DFT results

| Crystal | Space group | Case | Theory | Remark | ΔE_sub [eV] |
|---|---|---|---|---|---|
| L12 Ni3Mn | - | chromium incorporated on the nickel sublattice (Cr_{Ni}), sublattice concentration 1/24 | MACE-MPA-0 (machine-learned potential) | - | 0.6 |
| TiGeO4 | Pmmm | hafnium incorporated on the titanium sublattice (Hf_{Ti}) (site 1 of 2), sublattice concentration 1/8 | r²SCAN | doubtful | -0.6 |